First-principles data

According to transition-state theory on HSE06-D3(BJ)//r2SCAN+rVV10, the reaction OH* + phenol → OPh* + H2O on amorphous SiO₂ surface with an OH density of 4.1 nm⁻² (lateral cell area 1.45 nm², under 10 Pa of gas) (remark: not checked against measurements; one patch of a glass that a learned potential made; the slab has a lower form) has an Arrhenius desorption energy E_des of the gaseous product, T = 250 °C of 0.44 eV and a base-10 logarithm of the product desorption rate constant in s⁻¹ at 250 °C of 11.4.

At the r2SCAN level, an O atom (neighbours Ga at 1.87 Å (which has 3 O), In at 2.10 Å (5 O), Zn at 2.10 Å (5 O), Ga at 2.11 Å (5 O); 3.08 Å from the defect) at an O vacancy (charge +1; the missing O was bonded to 2 Ga and 1 Zn; nearest metals Ga at 1.7 Å, Zn at 1.9 Å, In at 2.8 Å, Ga at 2.8 Å and In at 3.4 Å) in glassy InGaZnO₄ (remark: a learned potential made the glass; this form is never the stable one in HSE06) shows a s-orbital spin population in the atom's PAW sphere of 0.004 electrons and a np↑ − np↓ within the atomic PAW sphere of 0.057 electrons.

At the r2SCAN level, Al at the coincidence interface of Cu(111) with N-terminated WC-type TaN(0001) (one solute atom per 0.66 nm², matched at 4:3 surface cells, rotated by 30°, TaN strained by -0.6% and -0.6%) (remark: this method missed its lab check; an idealized interface, with no sites tried inside the TaN; the fracture surfaces are metastable) shows a Rice-Wang strengthening energy per solute atom (positive = strengthening, negative = embrittling), solute remaining on the Cu surface of 0.49 eV and a change in work of separation per area for cleavage that leaves the solute on copper of 0.12 J/m^2.

At the rev-vdW-DF2 level, the band of the bend of SiH bonded to two Cl and Ge (the higher in wavenumber of 2 such; one mode per cell) at the reacting site after the step SiH2Cl2(g) → SiHCl2* + H* (at neighbouring atoms of two dimers in one row (bare Ge and bare Ge)) on clean Si(001)-2×1 (2.4 nm² cell) (remark: not checked against measurements; the product may have lower forms) shows a surface-normal component of the infrared intensity per cell of 9.8 km/mol.

At the r2SCAN level, a Zn atom (neighbours O at 1.97, 1.97, 1.99 and 2.11 Å; nearest metal In at 3.09 Å) in a-In–Ga–Zn–O with cation ratio In:Ga:Zn = 3:1:1 (quenched, defect-free, sample ID 3) (remark: not checked against measurements; a learned potential made the glass) shows an initial-state Zn 1s core-level binding energy shift relative to the Zn average in the defect-free film of -0.12 eV.

According to scalar-relativistic MP2, a two-atom system of uncharged Si and Ga in free space (lowest state found, E(AB) − E(A) − E(B)) (remark: not checked against measurements; less sure, as one determinant describes the pair poorly) has an E_int at R = 0.6 Å of 497.3 eV.

At the r2SCAN level, an O atom (bonded to 3 In; 2.97 Å from the defect) at an O vacancy (charge +2; the missing O was bonded to 4 In; nearest metals In at 2.0 Å, In at 2.4 Å, In at 2.5 Å, In at 2.7 Å and In at 3.2 Å) in glassy In₂O₃ (remark: such values missed their lab check; a learned potential made the glass; includes a lasting rearrangement of the glass) shows a ¹⁷O quadrupolar coupling constant C_Q of 5.01 MHz and a quadrupole asymmetry parameter η of 0.46.

According to optB88-vdW//r2SCAN+rVV10, the reaction Hf(NMe2)4 → Hf(NMe2)3* + NMe2* (Hf(NMe2)4 = tetrakis(dimethylamido)hafnium) at a full inhibitor layer of pyrrole (bound by pyrrole → C4H4N* + ½ H2; 4.0 per nm²) on bare Cu(111) (1.48 nm² cell) (remark: not checked against measurements; the inhibitors move aside, over an unknown barrier) has a transition-state energy relative to the separated reactants of -0.28 eV, an activation barrier from the adsorbed state of 0.78 eV and a ΔEr for forming the adsorbed products from the non-interacting reactants of -1.06 eV.

At the ωB97M-V//ωB97X-D3(BJ) level, F atom loss from gaseous SbFCl₂ to form SbCl₂ (remark: not checked against measurements) shows a BDE(0 K) of 4.59 eV.

According to r2SCAN+rVV10, the reaction Te (adatom) + Ge (top layer) → Te (top layer) + Ge (adatom) (an adatom's exchange into the top layer) on clean Si(001)-2×1, with its top layer of Ge (2.36 nm² cell) has a ZPVE correction to the activation barrier of -0.03 eV and a ZPE correction to the reaction energy of -0.01 eV.

At the r2SCAN level, an O atom (neighbours Zn at 1.94 Å (which has 5 O), In at 2.08 Å (6 O), In at 2.13 Å (4 O); 2.72 Å from the defect) at an O vacancy holding one H (charge -1; as H on metal; the missing O was bonded to 2 In and 2 Zn; nearest metals In at 2.1 Å, Zn at 2.2 Å, Zn at 2.3 Å, In at 2.4 Å and In at 2.8 Å) in a-In–Ga–Zn–O with cation ratio In:Ga:Zn = 4:2:3 (remark: such values missed their lab check; a learned potential made the glass; it may ionize in a larger cell; metals trap two of the electrons, and in HSE06 such forms are almost never as stable as charge +1) shows a ¹⁷O quadrupolar coupling constant C_Q of 4.36 MHz and a quadrupole asymmetry parameter η of 0.69.

At the r2SCAN+rVV10 level, a bilayer of PtSSe (S-Pt-Se from the bottom) on H-MoTe2 with its upper layer shifted 5/6 of the cell's long diagonal from AbA AcB stacking (sites lettered from the bottom, anions in capitals, strained to a common lattice, AbA BaC is at 1/3) (remark: not checked against measurements) shows a total energy minus that of the AbA BaC stacking sequence of 63.32 meV per unit cell, an interlayer gap Δz between the interfacial atomic planes of 3.644 Å and an electrostatic potential step Δφ across the slab (vacuum above minus below) of 498.5 mV.

At the r2SCAN+rVV10 level, monoclinic (P21/c) ZrO2 with La on 6.25% of the cation sites and compensating vacancies on 1.56% of the O sites (clamped to the polar phase's (001) plane at -1% biaxial strain, in its own lowest orientation, one quasi-random Zr30La2O63 cell) (remark: not checked against measurements) shows a mean static relative permittivity at constant strain of 20.0, an out-of-plane static dielectric constant (constant strain, long axis parallel to the film normal, twofold axis perpendicular to it) of 17.3, a direction-averaged optical permittivity of 4.90, a lowest principal low-frequency permittivity at constant strain, electronic plus ionic of 17.0, an intermediate principal value of the clamped static dielectric tensor of 21.2 and a maximum principal value of the clamped static dielectric tensor (constant strain) of 22.0.

According to a mean-field microkinetic model on RPBE//rev-vdW-DF2 (worse than guessing on published processes), thermal ALD of rhodium films on Rh(111) from the β-diketonate precursor Rh(acac)(CO)₂ with O₂ as the second reactant (doses: 10 Pa for 2 s then 100 Pa for 10 s, with 5 s purges, acac: acetylacetonate) (remark: this model missed its lab check; depends on steps whose barriers are unknown; the model has no sink for the precursor's carbon, so any that stays limits growth; no growth of Rh, with solid C favoured; that may be false, as this functional puts deposition too far uphill) has a net per-cycle Rh growth at 100 °C of 0.00 atoms/nm².

According to r2SCAN, an O vacancy holding one H in amorphous In-Ga-Zn oxide (In:Ga:Zn = 1:1:4) (charge 0, with H bonded to Ga at 1.68 Å, Zn at 1.71 Å, Zn at 2.20 Å, and 2.38 Å from the nearest O) (remark: a learned potential made the glass) has a Bader charge on H of -0.45 e.

At the PBEsol level, randomly placed C atoms on Si sites in NiSi2 [Fm-3m] (12.1 per 100 lattice sites, or 18% of the Si sites) (remark: the lattice partly rebuilt itself on relaxing; a cell changed shape, which a film might not allow; not fully relaxed) shows a Fermi-level DOS per atom of 0.29 states/(eV atom).